Crystal	Symmetry	System	Theory	Isotropic surface stress f (tensile positive) [N/m]
NbSbF10	P-1	(010) surface, top layer F, then F and F	r2SCAN+rVV10	0.0
LaCuMgS3	P2_1/m	(100) surface, top layer S, then Mg	r2SCAN	-0.1
NiTi4S8	C2/m	(100) surface, top layer half a layer of S, then half a layer of Ti, half a layer of Ti, half a layer of S and S	r2SCAN	0.8
ordered W0.25Mo0.75	Cmcm	(110) surface, top layer 2 Mo, then WMo	r2SCAN	2.6
AsS2	P-1	(-111) surface, top layer AsS, then S	r2SCAN+rVV10	0.0
Bi3InMo2O12	C2/c	(110) surface, ending in O over O, Mo, half a plane of O, O, O, Bi and Bi	r2SCAN	-0.1
YTi4N6	Cmcm	(130) surface, top layer half a layer of YN, then N	r2SCAN	2.9
wurtzite-stannite Ag2HgSnSe4	-	(100) surface, top layer AgSe, then HgSnSe2	r2SCAN+rVV10	0.2
Sr2SnSbAs	P2_1/m	(10-1) surface, top layer As, then Sr	r2SCAN+rVV10	0.6
dicobalt germanide	Pnma	(210) surface, top layer CoGe, then Co	r2SCAN	3.0
Y6Co2Zn	Immm	(011) surface, top layer half a layer of Zn, then Y	r2SCAN	0.9
CsLuCdTe3	Cmcm	(011) surface, top layer Cd, then Te	r2SCAN+rVV10	0.2